First-principles data

We ran PBEsol+DMFT on Ca2ZnNi2 (C2/m) and found that its largest screened d-shell local moment in the paramagnetic phase is 0.050 μB, its largest instantaneous d-shell magnetic moment is 0.882 μB and its quasi-particle mass in units of the bare band mass is 1.164.